First-principles data

r2SCAN on an unrelaxed geometry taken from a crystal run on gaseous V(C11H16N)2 (C11H16N has SMILES CN1CCC(c2ccc[cH-]2)CC1), of the crystal in space group P-1, Z = 2 (primitive cell) finished: relative energy of the S = 1/2 state with respect to the S = 3/2 state = 65 kJ/mol